compound  space group  system  theory  remark  result
cubic MoAl  Fd-3m, #227  point defect Ge_Al, 1/16 substitution  HLE17  doubtful: the average over energy may be far from the value at the Fermi level itself, and can even change the other way  DOS within ~0.4 eV of EF 0.421 states/eV per atom
orthorhombic CaCuO2  Cmmm, #65  point defect V_Cu⁰ (4-fold site), 32 atoms per supercell  r²SCAN  -  DOS within ~0.4 eV of EF 0.267 states/eV per atom
cubic Ca6Ag16N  Im-3m, #229  point defect Hf_Ca, 1/12 substitution  MS0  -  DOS within ~0.4 eV of EF 0.382 states/eV per atom
rhombohedral Ge2Si5C5Sn2  R3m, #160  point defect V_Ge⁰ (site 1 of 2), 42 atoms per supercell  GGA-PBEsol  -  DOS within ~0.4 eV of EF 0.145 states/eV per atom
CaPd4Bi2  P42/mnm  -  GGA-PBEsol  -  DOS within ~0.4 eV of EF 0.529 states/eV per atom; G_VRH 23.50 GPa; E_VRH 65.47 GPa; elastic stiffness c11 106.5 GPa; elastic stiffness c12 92.28 GPa; elastic stiffness c13 95.03 GPa
Ge3Si2C  P3m1  neutral Ge-on-C antisite, 54-atom cell  r²SCAN  -  DOS within ~0.4 eV of EF 0.090 states/eV per atom
monoclinic Ti5CrN6  C2/m, #12  point defect W_Ti (site 3 of 3), 1/15 substitution  GGA-PBEsol  not the ground state  DOS within ~0.4 eV of EF 0.481 states/eV per atom; spin polarization near the Fermi level 7.97 %; net μ_spin per cell 6.071 μ_B; maximum spin magnetic moment on a single atom 1.820 μ_B
Mg2Hf2Pt3  Cm  -  rev-vdW-DF2  -  DOS within ~0.4 eV of EF 0.376 states/eV per atom
orthorhombic ordered Sr0.5Ca0.5Ag2Al2  Imma, #74  -  HISS  -  DOS within ~0.4 eV of EF 0.412 states/eV per atom; mixing energy relative to SrAg2Al2 and CaAg2Al2 in the P4/nmm structure -0.325 meV/atom
CdSn7O8  Pmm2  neutral Sn vacancy (site 3 of 4), 32-atom cell  r2SCAN+rVV10  -  DOS within ~0.4 eV of EF 0.127 states/eV per atom
Ba2Pd4AuSb3  P-4m2  neutral Pd vacancy (site 2 of 3), 30-atom cell  r²SCAN  -  DOS within ~0.4 eV of EF 0.501 states/eV per atom
trigonal Y9In3N2  P-3m1, #164  point defect Pb_In (site 2 of 2), 1/6 substitution  r2SCAN+rVV10  -  DOS within ~0.4 eV of EF 0.716 states/eV per atom
trigonal Hf3Fe2In3  P31m, #157  point defect Cd_In, 1/9 substitution  HSE  -  DOS within ~0.4 eV of EF 0.551 states/eV per atom
hexagonal LaCo3CuC  P6/mmm, #191  -  BEEF-vdW  -  DOS within ~0.4 eV of EF 0.851 states/eV per atom
ZrAuInSn  Pmmm  neutral Zr vacancy, 32-atom cell  HSE  -  DOS within ~0.4 eV of EF 0.335 states/eV per atom
Hf8C3As2N3  P-3m1  O substituting for N (site 1 of 2), 16.7% O  r²SCAN  -  DOS within ~0.4 eV of EF 0.220 states/eV per atom